Within rev-vdW-DF2, the band of the Si-N stretch of NH2 bonded to Si (3 modes per cell) at the reacting site before the step N-H* + Hf(NMe2)4 → N-Hf(NMe2)3* + HNMe2 on amorphous Si3N4 with surface NH2 (4.3 nm⁻²) and NH (4.3 nm⁻²) (A_cell = 1.2 nm²) (remark: one small patch, and a learned potential made the glass) is found to have a mean length of the stretching bonds of 1.737 Å.
The band of the Si-O stretch of OH bonded to Si (mixed with the bend of OH bonded to Si; motion of the slab's own bonds; 6 modes per cell) at the reacting site before the step O-H* + SiMe3(OMe) → O-SiMe2(OMe)* + CH4 on α-cristobalite SiO2(101) surface with 4.9 single silanol groups per nm² (A_cell = 1.6 nm²) was studied in rev-vdW-DF2, where its mean length of the stretching bonds equals 1.645 Å.